## Sr<sub>2</sub>Sn<sub>2</sub>As<sub>3</sub>Cl<sub>3</sub> (Cm), (100)-plane biaxial strain: -0.75%
rev-vdW-DF2 results
E(ε) − E(0): 0.556 meV/atom
mean biaxial stress (tension positive): -0.355 GPa

## In5AsSb4 (R3m)
PBEsol results
mean atomic volume: 33 A^3/atom

## tungstia (Cmcm), -2% [100] uniaxial strain
r2SCAN results
remark: without LO-TO splitting
highest phonon wavenumber at q = 0 (without LO–TO splitting): 1007 cm⁻¹

## silicon(IV) oxide (C2/c), -2.25% [100] uniaxial strain
PBEsol results
remark: doubtful
reciprocal of the direction-averaged inverse hole effective mass: 1.881 m_0

## tetragonal perovskite lead(II) titanate, (110)-plane biaxial strain: +2%
PBEsol results
strain perpendicular to the (110) plane: -1.025 %

## Ga3Al4As7 (R3m), R3m order with 43% unlike pairs
WC results
calculated bandgap: 0.6 eV

## ordered MnS<sub>0.5</sub>Se<sub>0.5</sub> (R-3m)
PBEsol results
remark: not the ground state
magnetization M: 2.1 Bohr magnetons per atom

## ZrTiV2Co4Si4 (Pm), -2% biaxial strain in the (001) plane
r2SCAN results
mean atomic volume: 12 A^3/atom

## AlRhCu<sub>2</sub> (P4/mmm)
PBE results
mean atomic volume: 13 A^3/atom

## Nb<sub>3</sub>MoS<sub>8</sub> (R3m)
TPSS results
remark: doubtful: it includes the strain energy of another functional's geometry
formation enthalpy: -1.0 eV atom⁻¹

## ordered Sn<sub>0.25</sub>Ge<sub>0.75</sub>Se, isolated sheet, in-plane ε<sub>xx</sub> = ε<sub>yy</sub> = +1.6%
rSCAN results
remark: doubtful: it relaxed to a cell whose proportions differ from the given one's by over 8%
electron affinity (EA): 3.3 eV

## tungsten dinitride (Fd-3m), +3% [001] uniaxial strain
HSE06@PBE results
calculated minimum direct energy gap: 1.511 eV

## Ge<sub>2</sub>As<sub>2</sub>Te<sub>5</sub> (P-3m1), at 0.5 gigapascals
HSE06@PBE results
remark: doubtful: the step to a band edge, which was taken from another method's bands, may not hold here
calculated minimum direct energy gap: 0.538 eV

## CoCu2Al (Immm), +1.5% biaxial strain in the (001) plane, other dimensions held
PBEsol results
mean NN distance: 2.470 Å
min. Cu–1NN distance: 2.470 Å
longest center-to-vertex distance in the Cu coordination polyhedron: 2.914 Å

## ordered Sn<sub>0.5</sub>Ge<sub>0.5</sub>S<sub>0.5</sub>Se<sub>0.5</sub>, isolated sheet
PBEsol results
remark: doubtful
electron affinity (EA): 3.9 eV

## Cu<sub>2</sub>WS<sub>2</sub>Se<sub>2</sub> (Fmm2)
PBE+D3(BJ) results
cell parameter a: 7.622 Å
lattice constant b: 7.815 Å
c lattice constant: 10.18 Å
mass per unit volume: 5.841 g/cc
mean NN distance: 2.298 Å
min. Se–1NN distance: 2.374 Å

## CrPdOSe (Cm)
LDA results
min. Se–1NN distance: 2.334 Å
longest center-to-vertex distance in the Se coordination polyhedron: 2.421 Å

## Pb<sub>4</sub>FeRuTa<sub>2</sub>O<sub>12</sub> (I4/mmm), -2% [100] uniaxial strain
PBEsol results
DOS near E<sub>F</sub> (about ±0.4 eV): 0.181 states/eV per atom
spin polarisation near the Fermi level: -61.34 %
maximum spin magnetic moment on a single atom: 3.486 μB
E(ε) − E(0): 3.132 meV/atom
uniaxial stress (+ tensile, − compressive): -4.013 GPa

## cubic perovskite strontium titanium trioxide
r2SCAN results
cell parameter a: 3.913 Å
mass per unit volume: 5.084 g/cc
mean NN distance: 2.119 Å
observed: a = 3.91 Å (single crystal, substrate, X-ray diffraction), density 5.13 g/cm³ (isometric, single crystal)

## A-type gadolinium sesquioxide, -4.5% [1-100] uniaxial strain
PBEsol results
cell parameter a: 3.607 Å
c lattice constant: 5.914 Å
mass per unit volume: 8.724 g/cc
mean NN distance: 2.255 Å
min. Gd–1NN distance: 2.213 Å
longest center-to-vertex distance in the Gd coordination polyhedron: 2.662 Å
observed: unstrained Gd2O3 (Ia-3): density 7.407 g/cm³ (291 K, pycnometry)

## tetragonal CaTiO3 (I4/mcm), +2% biaxial strain in the (001) plane, other dimensions held
PBE results
mean NN distance: 2.078 Å
min. Ca–1NN distance: 2.479 Å
longest center-to-vertex distance in the Ca coordination polyhedron: 2.759 Å

## KNbO3 (Amm2), +2% biaxial strain in the (100) plane
HSE06@PBE results
calculated bandgap: 4.1 eV

## MnZrO<sub>3</sub> (R-3)
r2SCAN results
mean atomic volume: 12 A^3/atom

## GaBAsSb (Pmm2), +1.5% [100] uniaxial strain
PBE results
E(ε) − E(0): 1.631 meV/atom
uniaxial stress (+ tensile, − compressive): 1.699 GPa